Calculations on tetragonal K<sub>2</sub>MgPd<sub>2</sub> (space group P4/nmm, tetragonal) (wavelength: 633, thickness: 10) with GGA-PBEsol yield an average 400–700 nm optical absorption per particle volume for a small spherical nanoparticle in water of 55.2 μm² per μm³, an average 700–1350 nm optical absorption per particle volume for a small spherical nanoparticle in water of 15.9 μm² per μm³ and a ⟨ε<sub>2</sub>^inter⟩ (λ = 800–2500 nm) of 6.7.
Calculations on ScAuSi (space group P-6m2) with r²SCAN yield an average 400–700 nm optical absorption per particle volume for a small spherical nanoparticle in water of 11.5 μm² per μm³.
With GGA-PBEsol, we obtain for Nb9C8 (space group P-31m) (wavelength: 633, thickness: 10) an average 400–700 nm optical absorption per particle volume for a small spherical nanoparticle in water of 16.5 μm² per μm³, an average 700–1350 nm optical absorption per particle volume for a small spherical nanoparticle in water of 4.0 μm² per μm³ and a ⟨ε<sub>2</sub>^inter⟩ (λ = 800–2500 nm) of 58.6.
Calculations on cubic Sc<sub>4</sub>Pd<sub>3</sub>Pt (space group Im-3m, cubic) (wavelength: 633, thickness: 10) with GGA-PBEsol yield an average 400–700 nm optical absorption per particle volume for a small spherical nanoparticle in water of 27.9 μm² per μm³, an average 700–1350 nm optical absorption per particle volume for a small spherical nanoparticle in water of 6.6 μm² per μm³ and a ⟨ε<sub>2</sub>^inter⟩ (λ = 800–2500 nm) of 13.4.
With GGA-PBEsol, we obtain for cubic Lu<sub>2</sub>NiIr (space group Fm-3m, cubic) (wavelength: 633, thickness: 10) an average 400–700 nm optical absorption per particle volume for a small spherical nanoparticle in water of 20.1 μm² per μm³, an average 700–1350 nm optical absorption per particle volume for a small spherical nanoparticle in water of 6.9 μm² per μm³ and a ⟨ε<sub>2</sub>^inter⟩ (λ = 800–2500 nm) of 31.3.
Calculations on hexagonal TiMoP<sub>2</sub> (space group P-6m2, hexagonal) with r²SCAN yield an average 400–700 nm optical absorption per particle volume for a small spherical nanoparticle in water of 10.4 μm² per μm³.
With GGA-PBEsol, we obtain for monoclinic Ni<sub>2</sub>SiP<sub>3</sub> (space group P2<sub>1</sub>, monoclinic) (wavelength: 633, thickness: 10) an average 400–700 nm optical absorption per particle volume for a small spherical nanoparticle in water of 7.6 μm² per μm³, an average 700–1350 nm optical absorption per particle volume for a small spherical nanoparticle in water of 4.3 μm² per μm³ and a ⟨ε<sub>2</sub>^inter⟩ (λ = 800–2500 nm) of 32.5.
With GGA-PBEsol, we obtain for NaBaNiGa (space group Cmcm) (wavelength: 633, thickness: 10) an average 400–700 nm optical absorption per particle volume for a small spherical nanoparticle in water of 35.9 μm² per μm³, an average 700–1350 nm optical absorption per particle volume for a small spherical nanoparticle in water of 9.9 μm² per μm³ and a ⟨ε<sub>2</sub>^inter⟩ (λ = 800–2500 nm) of 28.8.
Calculations on orthorhombic palladium diselenide with r2SCAN+rVV10 yield an average 400–700 nm optical absorption per particle volume for a small spherical nanoparticle in water of 13.0 μm² per μm³.
Calculations on tetragonal Li<sub>19</sub>Nb<sub>3</sub>Rh<sub>2</sub>Te<sub>5</sub> (space group P4mm, tetragonal) (wavelength: 633, thickness: 10) with r²SCAN yield an average 400–700 nm optical absorption per particle volume for a small spherical nanoparticle in water of 26.0 μm² per μm³, an average 700–1350 nm optical absorption per particle volume for a small spherical nanoparticle in water of 18.4 μm² per μm³ and a ⟨ε<sub>2</sub>^inter⟩ (λ = 800–2500 nm) of 16.8.
Calculations on tetragonal BaPt<sub>2</sub>Bi<sub>2</sub> (space group I4/mmm, tetragonal) (wavelength: 633, thickness: 10) with GGA-PBEsol yield an average 400–700 nm optical absorption per particle volume for a small spherical nanoparticle in water of 20.2 μm² per μm³, an average 700–1350 nm optical absorption per particle volume for a small spherical nanoparticle in water of 5.2 μm² per μm³ and a ⟨ε<sub>2</sub>^inter⟩ (λ = 800–2500 nm) of 16.5.
Calculations on BaPtBi3 (space group I4mm) (wavelength: 633, thickness: 10) with GGA-PBEsol yield an average 400–700 nm optical absorption per particle volume for a small spherical nanoparticle in water of 16.0 μm² per μm³, an average 700–1350 nm optical absorption per particle volume for a small spherical nanoparticle in water of 4.4 μm² per μm³ and a ⟨ε<sub>2</sub>^inter⟩ (λ = 800–2500 nm) of 39.1.
With GGA-PBEsol, we obtain for cubic LuRh<sub>3</sub> (space group Pm-3m, cubic) (wavelength: 633, thickness: 10) an average 400–700 nm optical absorption per particle volume for a small spherical nanoparticle in water of 22.3 μm² per μm³, an average 700–1350 nm optical absorption per particle volume for a small spherical nanoparticle in water of 2.0 μm² per μm³ and a ⟨ε<sub>2</sub>^inter⟩ (λ = 800–2500 nm) of 64.3.
With GGA-PBEsol, we obtain for monoclinic Lu<sub>2</sub>YS<sub>4</sub> (space group C2/m, monoclinic) (wavelength: 633, thickness: 10) an average 400–700 nm optical absorption per particle volume for a small spherical nanoparticle in water of 3.7 μm² per μm³, an average 700–1350 nm optical absorption per particle volume for a small spherical nanoparticle in water of 20.3 μm² per μm³ and a ⟨ε<sub>2</sub>^inter⟩ (λ = 800–2500 nm) of 2.7.
Calculations on orthorhombic Pd<sub>3</sub>Pt<sub>5</sub>P (space group Cmcm, orthorhombic) (wavelength: 633, thickness: 10) with GGA-PBEsol yield an average 400–700 nm optical absorption per particle volume for a small spherical nanoparticle in water of 14.8 μm² per μm³, an average 700–1350 nm optical absorption per particle volume for a small spherical nanoparticle in water of 3.1 μm² per μm³ and a ⟨ε<sub>2</sub>^inter⟩ (λ = 800–2500 nm) of 72.1.
Calculations on cubic ScTc<sub>3</sub>C (space group Pm-3m, cubic) (wavelength: 633, thickness: 10) with GGA-PBEsol yield an average 400–700 nm optical absorption per particle volume for a small spherical nanoparticle in water of 8.1 μm² per μm³, an average 700–1350 nm optical absorption per particle volume for a small spherical nanoparticle in water of 7.1 μm² per μm³ and a ⟨ε<sub>2</sub>^inter⟩ (λ = 800–2500 nm) of 27.0.
With r2SCAN+rVV10, we obtain for hexagonal KHgSb (space group P6<sub>3</sub>/mmc, hexagonal) an average 400–700 nm optical absorption per particle volume for a small spherical nanoparticle in water of 9.1 μm² per μm³.
With GGA-PBEsol, we obtain for tetragonal Li<sub>19</sub>Nb<sub>3</sub>Ru<sub>2</sub>Te<sub>6</sub> (space group P4mm, tetragonal) (wavelength: 633, thickness: 10) an average 400–700 nm optical absorption per particle volume for a small spherical nanoparticle in water of 17.8 μm² per μm³, an average 700–1350 nm optical absorption per particle volume for a small spherical nanoparticle in water of 15.8 μm² per μm³ and a ⟨ε<sub>2</sub>^inter⟩ (λ = 800–2500 nm) of 13.8.
Calculations on monoclinic Ca<sub>2</sub>Pt<sub>2</sub>Si (space group C2/c, monoclinic) (wavelength: 633, thickness: 10) with GGA-PBEsol yield an average 400–700 nm optical absorption per particle volume for a small spherical nanoparticle in water of 20.9 μm² per μm³, an average 700–1350 nm optical absorption per particle volume for a small spherical nanoparticle in water of 5.1 μm² per μm³ and a ⟨ε<sub>2</sub>^inter⟩ (λ = 800–2500 nm) of 22.1.
Calculations on tetragonal Ca<sub>3</sub>Ni<sub>2</sub> (space group I4/mmm, tetragonal) (wavelength: 633, thickness: 10) with r²SCAN yield an average 400–700 nm optical absorption per particle volume for a small spherical nanoparticle in water of 30.8 μm² per μm³, an average 700–1350 nm optical absorption per particle volume for a small spherical nanoparticle in water of 9.2 μm² per μm³ and a ⟨ε<sub>2</sub>^inter⟩ (λ = 800–2500 nm) of 22.6.
Calculations on cubic PtGaAl (space group F-43m, cubic) (wavelength: 633, thickness: 10) with GGA-PBEsol yield an average 400–700 nm optical absorption per particle volume for a small spherical nanoparticle in water of 34.6 μm² per μm³, an average 700–1350 nm optical absorption per particle volume for a small spherical nanoparticle in water of 1.6 μm² per μm³ and a ⟨ε<sub>2</sub>^inter⟩ (λ = 800–2500 nm) of 21.8.
With GGA-PBEsol, we obtain for AgAl2 (space group I4/mmm) (wavelength: 4000, thickness: 10) an average 400–700 nm optical absorption per particle volume for a small spherical nanoparticle in water of 6.3 μm² per μm³, an average 700–1350 nm optical absorption per particle volume for a small spherical nanoparticle in water of 1.7 μm² per μm³ and a ⟨ε<sub>2</sub>^inter⟩ (λ = 800–2500 nm) of 27.4.